compound, symmetry, method, "electrons per atom (filled shells, V 3d)", "band centre from the valence band top (filled shells, V 3d) [eV]", "electrons per atom (filled shells, O 2p)", "band centre from the valence band top (filled shells, O 2p) [eV]"
K3Bi2V3O12, C2/c, r2SCAN meta-GGA, 3.0, -3.27, 4.9, -2.32